First-principles data

Q: What does PBEsol ΔSCF on r2SCAN+rVV10 geometries give for a C atom (in a molecule with no bond to the surface; bonded to H, C and N; one of 2 alike) of intact adsorbed imidazole on amorphous SiO2 with 4.1 OH per nm² (coverage 0.69 per nm²) (remark: not checked against measurements; one small patch, and a learned potential made the glass; the surface is metastable, as it has a lower form)?
A: The core-level C 1s binding-energy shift (relative to C bonded to H, C and N in gaseous imidazole, a mean over 2 such atoms) is -0.34 eV.